Simulation summary

At the BEEF-vdW level, the point defect In$_{\mathrm{Au}}^{×}$ (4-fold site) in Al$_4$Au$_3$Ca$_2$In [P$\bar{4}$m2] (30 atoms per supercell) shows an electronic density of states near the Fermi level (within about 0.4 eV) of 0.405 states/eV per atom.

At the SG4 level, ordered Al$_3$Te$_{2.5}$Se$_{1.5}$ [Pm] shows a calculated bandgap of 0.00 eV.

According to r2SCAN meta-GGA, the point defect Zn$_{\mathrm{Ni}}$ (site 1 of 5) in Fe$_5$Ni$_7$Pt$_4$ [Pmmm] (7.14% Zn-doped) has an electronic density of states near the Fermi level (within about 0.4 eV) of 0.625 states/eV per atom, a degree of spin polarisation around E$_F$ of -60.64 %, a net spin magnetisation per cell of 44.81 Bohr magnetons and a largest atomic spin magnetic moment of 3.358 Bohr magnetons.

At the HSE06 hybrid DFT level, a (0001) thin film of CoCu$_2$Ni$_3$ (about 12 Å thick, with platinum in place of the outermost nickel) shows a calculated bandgap of 0.00 eV.

According to DFT (PBEsol), Al$_4$TaTi [Cmcm] (remark: without LO-TO splitting) has an ω$_{max}$(Γ) of 368 cm⁻¹.

According to HSE06 hybrid DFT, Ir$_4$Rh [R$\bar{3}$m] has a calculated bandgap of 0.00 eV.

According to r2SCAN meta-GGA, the point defect B$_{\mathrm{i}}^{×}$ in HfN$_5$NbZr$_3$ [R3m] (30 atoms per supercell) has a maximum host-atom displacement Δr$_{max}$ of 1.450 Å.

According to r²SCAN+rVV10, a sheet of Hf5S8Se2 [C2/m] (1 layer) has a calculated direct band gap of 1.446 eV.

At the r2SCAN meta-GGA level, As$_2$S$_6$Sn$_3$(10$\bar{1}$1) [P$\bar{3}$] (8.8 Å thick layer) shows a calculated direct band gap of 1.565 eV.

According to HSE06 hybrid DFT, C$_4$NbSiTa$_2$ [P3m1] (remark: doubtful: it includes the strain energy of another functional's geometry) has a ΔE$_f$ of 0.00 eV atom⁻¹.

According to DFT (PBEsol), the (100) surface of AgBiF4 [I41md] (11.5 Å film) has a surface energy σ of 0.24 J/m².

At the r²SCAN+D3(BJ) level, a neutral Ti interstitial in Rb2LiTiCl6 [P-3m1] (30-atom cell) shows a net spin magnetisation per cell of 5 Bohr magnetons and a largest atomic spin magnetic moment of 1.307 Bohr magnetons.